Calculated properties

| compound | symmetry | case | functional | remark | formation energy [eV] |
|---|---|---|---|---|---|
| ScBiTe<sub>3</sub> | - | neutral scandium antisite on the bismuth site in a sheet, supercell size: 35 atoms, reference: pure elements | WC | doubtful: it includes the strain energy of another functional's geometry | -2.6 |
| PdAu<sub>2</sub>Zn<sub>2</sub> | #166 | neutral gold vacancy, supercell size: 35 atoms, reference: pure elements | r²SCAN | - | 0.6 |
| LuScB2O6 | R-3 | neutral Lu vacancy, 40-atom cell, from the pure elements | r²SCAN | - | 15.6 |
| SrMg<sub>2</sub>In<sub>9</sub> | #123 | neutral magnesium antisite on the indium site (site 4 of 4), supercell size: 24 atoms, reference: pure elements | r²SCAN | - | -0.1 |
| HfZrCSb | #186 | neutral native carbon interstitial, supercell size: 32 atoms, reference: pure elements | r²SCAN | - | 2.0 |
| BaSi<sub>2</sub> | #212 | neutral native silicon interstitial, supercell of 24 atoms, under silicon-rich conditions | PET-OMat-S (machine-learned potential) | - | 1.9 |
| GaAlAsSb | #156 | neutral gallium vacancy, supercell size: 36 atoms, reference: pure elements | r²SCAN | - | 3.1 |
| NiSe | P-3m1 | neutral Ni vacancy, 36-atom cell, Ni-rich | MS1 | doubtful: it includes the strain energy of another functional's geometry | 0.9 |
| ordered Hg<sub>0.75</sub>Zn<sub>0.25</sub>S | #215 | neutral zinc vacancy, supercell size: 32 atoms, reference: pure elements | PET-OMat-S (machine-learned potential) | - | 3.5 |
| CdZnGeO<sub>4</sub> | #8 | neutral oxygen vacancy (site 2 of 8), supercell size: 28 atoms, reference: pure elements | GGA-PBEsol | doubtful: the cell isn't fully relaxed | 3.1 |
| HfTi<sub>2</sub>VSi<sub>8</sub> | #1 | neutral vanadium antisite on the silicon site (next to 2 Hf, 2 Si and 4 Ti), supercell size: 36 atoms, reference: pure elements | MS-PBEl | doubtful: it includes the strain energy of another functional's geometry | 0.8 |
| MgPd<sub>4</sub>Sb | #12 | neutral antimony antisite on the palladium site (next to 3 Mg, 7 Pd and 2 Sb), supercell size: 36 atoms, reference: pure elements | HSE | doubtful: it includes the strain energy of another functional's geometry | 0.7 |
| SrAg<sub>8</sub>Ga<sub>4</sub> | #12 | neutral silver vacancy (14-fold site), supercell size: 26 atoms, reference: pure elements | GGA-PBEsol | - | 0.7 |
| Na<sub>2</sub>CdGeO<sub>4</sub> | #82 | neutral germanium vacancy, supercell size: 40 atoms, reference: pure elements | HSE | doubtful: it includes the strain energy of another functional's geometry | 12.3 |
| LiCa<sub>2</sub>RuO<sub>6</sub> | #14 | neutral lithium vacancy, supercell size: 40 atoms, reference: pure elements | optPBE-vdW | doubtful: it includes the strain energy of another functional's geometry | 4.6 |
| HfTiV<sub>2</sub>Se<sub>8</sub> | - | neutral selenium vacancy (next to 2 Hf and 1 V) in a sheet, supercell size: 36 atoms, reference: pure elements | PET-OMat-S (machine-learned potential) | - | 1.5 |
| Sb<sub>3</sub>AsTe<sub>3</sub> | #12 | neutral tellurium antisite on the antimony site (site 3 of 3), supercell size: 42 atoms, reference: pure elements | rVV10 | - | 0.9 |
| HfCu8In3 | P1 | neutral In-on-Cu antisite (site 2 of 4), 36-atom cell, from the pure elements | r2SCAN+SOC | doubtful: it includes the strain energy of another functional's geometry | 1.3 |
| TaIr2Cu | I4/mmm | neutral Ta-on-Cu antisite, 32-atom cell, from the pure elements | GGA-PBEsol | - | -0.7 |
| Nb<sub>8</sub>Al | #69 | neutral aluminum vacancy, supercell of 36 atoms, under aluminum-rich conditions | PET-OMAD-S (machine-learned potential) | - | 3.0 |
| Cd2Zn3S2Se3 | Cm | neutral S-on-Se antisite (next to 4 Zn), 30-atom cell, from the pure elements | OFR2 | doubtful: it includes the strain energy of another functional's geometry | -0.2 |
| Pd13Ni2 | P-1 | neutral Pd-on-Ni antisite, 30-atom cell, Ni-rich | r²SCAN | - | 0.0 |
| ordered Sn<sub>0.375</sub>Ge<sub>0.25</sub>Si<sub>0.375</sub> | #25 | neutral germanium antisite on the tin site (site 2 of 3), supercell size: 32 atoms, reference: pure elements | r²SCAN | - | -0.2 |
| Sn<sub>2</sub>Ge<sub>3</sub>SiN<sub>8</sub> | #44 | neutral nitrogen vacancy (next to 2 Ge and 2 Sn), supercell size: 28 atoms, reference: pure elements | r²SCAN | - | 1.9 |
| ScAlGe | #129 | neutral native scandium interstitial, supercell size: 24 atoms, reference: pure elements | r2SCAN+SOC | - | 4.6 |
| Cu<sub>2</sub>InAlO<sub>4</sub> | #51 | neutral native indium interstitial, supercell size: 32 atoms, reference: pure elements | AM05 | doubtful: it includes the strain energy of another functional's geometry | 3.4 |
| TaWMo<sub>2</sub>N<sub>4</sub> | #5 | neutral nitrogen vacancy (next to 3 Mo, 1 Ta and 2 W), supercell size: 24 atoms, reference: pure elements | GGA-PBEsol | - | 1.1 |
| Ba2Pt4Ga3Sn | P-4m2 | neutral Sn-on-Pt antisite (site 2 of 3), 30-atom cell, from the pure elements | vdW-DF-C09 | doubtful: it includes the strain energy of another functional's geometry | 0.8 |
| Hf<sub>3</sub>SnO<sub>8</sub> | #12 | neutral oxygen vacancy (site 2 of 3), supercell size: 36 atoms, reference: pure elements | HSE | - | 4.7 |
| AuCu<sub>5</sub> | #189 | neutral copper vacancy (next to 3 Au and 9 Cu), supercell of 36 atoms, under copper-rich conditions | GGA-PBEsol | doubtful | 0.9 |
| MgZn<sub>5</sub>O<sub>6</sub> | #12 | neutral magnesium antisite on the zinc site (site 3 of 3), supercell size: 36 atoms, reference: pure elements | rev-vdW-DF2 | doubtful: it includes the strain energy of another functional's geometry | -3.1 |
| Ga<sub>7</sub>P<sub>2</sub>As<sub>5</sub> | #8 | neutral gallium vacancy (site 5 of 7), supercell size: 28 atoms, reference: pure elements | r2SCAN+rVV10 | - | 3.7 |